First-principles data

crystal, space group, functional, calculated band gap [eV]
Tl4H4Te3Se, "P1, No. 1", r²SCAN+D3(BJ), 0.66